According to DFT-PBEsol, Hf5 N2 Zr2 [C2/m, monoclinic] has a density of states within about 0.2 eV of the Fermi level of 0.882 states/eV per atom, a shear modulus (Hill average) of 62.11 GPa, a Young's modulus (Hill average) of 163.0 GPa, a Poisson's ratio (Hill average) of 0.312, a longitudinal speed of sound in a polycrystal of 4.440 km/s and a transverse speed of sound in a polycrystal of 2.321 km/s.
At the DFT-PBEsol level, Sb substituting for Zn (site 2 of 2) in Cd2Hg3Zn3Te8 [P-4] (1 in 6) (remark: doubtful) shows a substitution energy of 1.97 eV.
According to DFT-HSE06, the (010) surface of Hg1 S1 Se2 Zn2 [Cm, monoclinic] (4.0 Å film) has an ionization potential of 6.33 eV.
According to DFT (LDA), the (10-10) surface of Ga2 Y3 Zn1 [P-3m1, trigonal] (8.6 Å film) (remark: doubtful: it includes the strain energy of another functional's geometry) has a surface energy of 1.35 J/m².
According to DFT-r2SCAN, Ge3 Ni2 Si1 Ti1 V1 [C2/m, monoclinic] has an energy of formation of -0.21 eV per atom.
According to r2SCAN+SOC, vanadium incorporated on the tantalum sublattice in Ta1 Ti5 [P-62m, hexagonal] (1 in 6) (remark: doubtful: it includes the strain energy of another functional's geometry) has a substitution energy of 0.16 eV.
According to r2SCAN+D3(BJ), O2 Te1 [Pmc2_1, orthorhombic] has an onset of strong absorption (10 per μm) of 4.029 eV, a reflectance at 589 nm of 15.80 %, a refractive index at 589 nm of 2.319, an extinction coefficient at 589 nm of 0.000, a refractive index at 193 nm of 2.068 and an extinction coefficient at 193 nm of 1.538. In experiments on O2 Te1 (phase not stated), the refractive index is 2.26 (single crystal, at 630 nm, anomalous Bragg diffraction geometry).
At the DFT-r2SCAN level, Mg2 Pd1 Sc2 [I4/mmm, tetragonal] shows a lattice constant a of 3.301 Å, a lattice constant c of 19.41 Å, a density of 3.845 g/cm³, a mean distance to the nearest neighbour of 2.935 Å and a shortest distance between two atoms of 2.837 Å.
At the DFT-PBEsol level, the (100) surface of Ge3 Pt1 Sr1 [I4mm, tetragonal] (9.0 Å film) shows a surface energy of 0.86 J/m².
According to DFT-HSE06, the (101) surface of PdSe [P42/mmc] (9.5 Å film) has a calculated band gap of 0.63 eV. In experiments on bulk PdSe (P42/m), the band gap is 0.2 eV (thermal gap).
At the DFT-HSE06 level, TiPtNiZn [I-4m2] shows a density of states within about 0.4 eV of the Fermi level of 0.220 states/eV per atom.
According to B3PW91, Ga2 S1 Te1 [Cm, monoclinic] has a calculated band gap of 1.67 eV.
According to HSE12s, Ag2 Al2 La1 [I4/mmm, tetragonal] has a density of states within about 0.2 eV of the Fermi level of 0.481 states/eV per atom.
According to DFT-PBEsol, the (11-20) surface of Co1 In1 Ni2 Sb1 [P-6m2, hexagonal] (4.1 Å film) has a density of states within about 0.2 eV of the Fermi level of 1.075 states/eV per atom.
At the DFT-PBEsol level, Co4 Ga5 Rh1 [P4/mmm, tetragonal] shows a bulk modulus of 202 GPa.
According to DFT-r2SCAN, selenium incorporated on the tellurium sublattice in kotulskite (PdTe) (1 in 16) has a lattice constant a of 4.161 Å, a lattice constant c of 5.743 Å, a mean distance from the doped site to its 6 nearest neighbours of 2.765 Å and a change in volume per atom of -0.908 %.
According to PET-OMat-S (machine-learned potential), Ag4 Ge2 Sr1 [Cmmm, orthorhombic] has a shear modulus (Hill average) of 22.07 GPa, a Young's modulus (Hill average) of 59.12 GPa, a Poisson's ratio (Hill average) of 0.339, a longitudinal speed of sound in a polycrystal of 3.477 km/s, a transverse speed of sound in a polycrystal of 1.714 km/s and an elastic Debye temperature of 207.7 K.
According to DFT-PBEsol, the neutral cobalt vacancy in Co2 Ga2 Sn1 [P-3m1, trigonal] (30-atom cell) has a mean outward shift of the defect site's first shell of neighbours of 0.003 Å and a largest shift of a host atom of 0.118 Å.
According to DFT-r2SCAN, tin incorporated on the cobalt sublattice in Co1 Nb1 O6 Sr2 [Fm-3m, cubic] (1 in 4) (remark: doubtful: the cells may be in different spin or electronic states, so their differences needn't come from the stated change) has a lattice constant a of 7.958 Å, a mean distance from the doped site to its 6 nearest neighbours of 2.041 Å and a change in volume per atom of 7.447 %.
According to SOGGA11, manganese incorporated on the tantalum sublattice in Rh2 Ta1 V5 [P-4m2, tetragonal] (1 in 4) has a density of states within about 0.4 eV of the Fermi level of 1.019 states/eV per atom, a spin polarisation near the Fermi level of 0.43 %, a net spin moment of the cell of 0.831 μB and a largest spin moment on one atom of 0.943 μB.
According to M11, a neutral selenium antisite on the lead site (site 5 of 7) in Pb7 Se3 Sn1 Te5 [P1, triclinic] (32-atom cell) has a calculated widest gap near the Fermi level of 4.191 eV and a calculated gap between filled and empty levels of 4.191 eV.
At the MS0 level, a freestanding sheet of In1 Se2 shows an electron affinity of 4.84 eV.
At the N12-SX level, Mg3 Y1 Zn3 [P6_3/m, hexagonal] shows a density of states within about 0.4 eV of the Fermi level of 0.276 states/eV per atom.
According to DFT-HSE06, Li2AgPSe4 [I-42m] has a volume of 23.3 Å³ per atom.